We ran r2SCAN+rVV10 on Li2VF6 (Pnma) (remark: the magnetic order is undecided) and found that its magnetization M is 0.11 μ_B/atom.

We ran DFT (r2SCAN) on ZnBeS2 (P41212) and found that its magnetization M is 0.00 μ_B/atom.

When MnIn17Ga18As35Te (Pm) is calculated with r2SCAN+rVV10, the magnetization M is 0.00 μ_B/atom.

When AlIr2O6 (Pbcn) is calculated with DFT (r2SCAN), the magnetization M is 0.09 μ_B/atom.

We ran DFT (PBEsol) on Pr2HoTaN4 (C2/c) (remark: 4f moments left out) and found that its magnetization M is 0.00 μ_B/atom.

When Sr5CdIr4O18 (C2) is calculated with DFT (r2SCAN), the magnetization M is 0.00 μ_B/atom.

When LuYAl2O6 (Ibca) is calculated with DFT (r2SCAN), the magnetization M is 0.00 μ_B/atom.

When SbS2 (P-3m1) is calculated with r2SCAN+rVV10, the magnetization M is 0.00 μ_B/atom.

We ran r2SCAN+rVV10 on ordered RbTe0.5S0.5 (R3m) and found that its magnetization M is 0.00 μ_B/atom.

We ran r2SCAN+rVV10 on Cs4Ag2TaSbTe8 (C2) and found that its magnetization M is 0.00 μ_B/atom.

We ran DFT (r2SCAN) on Fe3CoSi4 (R3) and found that its magnetization M is 0.40 μ_B/atom.

We ran hybrid DFT (HSE06) on MnSiN2 (Pna21) and found that its magnetization M is 0.00 μ_B/atom.

We ran DFT (r2SCAN) on KLaFe4Co2 (Amm2) (remark: the magnetic order is undecided) and found that its magnetization M is 1.71 μ_B/atom.

We ran hybrid DFT (HSE06) on ordered Sn0.5Ge0.5OF2 (P-1) and found that its magnetization M is 0.00 μ_B/atom.

When Mg5Ga6O14 (Cmc21) is calculated with DFT (r2SCAN), the magnetization M is 0.00 μ_B/atom.

We ran r2SCAN+U on Li2Ni23O24 (P2/m) and found that its magnetization M is 0.04 μ_B/atom.

When TaPdAg (P4/nmm) is calculated with DFT (r2SCAN), the magnetization M is 0.00 μ_B/atom.

When CsTa16C8P4O2Se6 (P-6m2) is calculated with DFT (r2SCAN), the magnetization M is 0.00 μ_B/atom.

We ran DFT (r2SCAN) on RbSc2B2O2 (P-6m2) and found that its magnetization M is 0.00 μ_B/atom.

We ran DFT (r2SCAN) on HfNb2C3 (Immm) and found that its magnetization M is 0.00 μ_B/atom.

When AlWO4 (C2/m) is calculated with DFT (r2SCAN), the magnetization M is 0.00 μ_B/atom.

When SrAg7FeV7F48 (C2/m) is calculated with DFT (r2SCAN) (remark: the magnetic order is undecided), the magnetization M is 0.06 μ_B/atom.

We ran DFT (r2SCAN) on Sr3Hf2O7 (Ccce) and found that its magnetization M is 0.00 μ_B/atom.

When GeAs2Te4 (P63mc) is calculated with rev-vdW-DF2, the magnetization M is 0.00 μ_B/atom.

We ran DFT (r2SCAN) on Zr4Pb3C2 (P63/mmc) and found that its magnetization M is 0.00 μ_B/atom.

When Hf13Mo3N16 (R3m) is calculated with DFT (r2SCAN), the magnetization M is 0.00 μ_B/atom.

When Mg2ZnS3 (Cmc21) is calculated with DFT (r2SCAN), the magnetization M is 0.00 μ_B/atom.

When ThMn2SiC (Cmcm) is calculated with SCAN, the magnetization M is 0.00 μ_B/atom.

We ran r2SCAN+rVV10 on KAuF6 (R-3) and found that its magnetization M is 0.00 μ_B/atom.

We ran r2SCAN+rVV10 on Be3Se2S (Imm2) and found that its magnetization M is 0.00 μ_B/atom.

We ran HSE06+D3 on Cs2SeS4 (C2) and found that its magnetization M is 0.00 μ_B/atom.

When SrNd2Co2ThO8 (P4/mmm) is calculated with hybrid DFT (HSE06) (remark: 4f moments left out), the magnetization M is 0.00 μ_B/atom.